Computed values

| compound | space group | case | theory | average volume per atom [Å3/atom] |
|---|---|---|---|---|
| cubic Cs2GeI6Pb | Fm-3m | +1% (001) biaxial strain | PET-OMat-S (machine-learned potential) | 48 |